First-principles data

PBE run on HfTaCN [R3m], v_N^×, supercell size: 28 atoms, reference: pure elements (remark: doubtful: it includes the strain energy of another functional's geometry) finished: energy of formation = 2.63 eV
LDA run on Ta2W2Mo2As5P [Cm] finished: average DOS within approximately ±0.4 eV of the Fermi level = 0.452 states/eV per atom, alloy formation enthalpy from the Amm2 parent compounds TaWMoP3 and TaWMoAs3 = 9.124 meV atom⁻¹
PBE run on ordered Li2S0.5Se0.5 [R-3m], As_S, with 25% arsenic finished: lattice parameter a = 4.207 Å, c lattice constant = 20.37 Å, doped-site bond distance d_avg, averaged over the 8 nearest neighbours = 2.607 Å, relative variation of the volume per atom = 2.630 %
PBE run on MnFeCo2(010) surface [Imm2], 4.0 Å thick finished: net magnetic moment μ = 2.46 Bohr magnetons per atom
PBE run on face-centered cubic aluminum(001) surface, 10.1 Å thick finished: mean distance to the closest neighbouring atom = 2.852 Å, z_max − z_min of the slab's atomic positions = 8.136 Å, shortest nearest-neighbor distance = 2.849 Å
AM05 run on PbSi2Ge3(010) surface [Imm2], 18.4 Å thick finished: electron work function = 4.59 eV
PBEsol run on Heusler Ru2FeSn, v_Sn^×, supercell size: 32 atoms, reference: pure elements finished: energy of formation = 3.66 eV
PET-OMAD-S (machine-learned potential) run on CaZn2Si2 [Imm2], neutral Si vacancy (4-fold site), 25-atom cell, from the pure elements finished: energy of formation = 0.54 eV
PBEsol run on ZrTaC2(110) surface [P4/mmm], 6.8 Å thick finished: mean distance to the closest neighbouring atom = 2.217 Å, z_max − z_min of the slab's atomic positions = 4.632 Å, shortest nearest-neighbor distance = 2.088 Å
r²SCAN run on delta-TiH2 [Fm-3m], (110) surface, 4.6 Å film finished: surface energy = 1.67 J m⁻²
PBEsol run on Ag3InBi2O6 [C2/m] finished: density = 7.811 g/cm³, mean distance to the closest neighbouring atom = 2.111 Å, lattice parameter a = 6.084 Å, lattice parameter b = 10.59 Å, c lattice constant = 6.614 Å, conventional-cell β = 108.1 degrees
Stillinger-Weber (force field) run on W3Te2S4, two-dimensional crystal (remark: doubtful: the cell and its end members may not have kept one structure) finished: mixing energy relative to isostructural WTe2 and WS2 sheets = 49.23 meV atom⁻¹